With PET-MAD-S 1.6 (machine-learned potential), we obtain for BaCd2 (space group Imma, orthorhombic) a V/N of 31.4 Å3/atom.
Calculations on Al2Pd5Y (space group Fmmm, orthorhombic) with HSE (remark: doubtful) yield a DOS within ~0.4 eV of E_F of 0.206 states/eV per atom.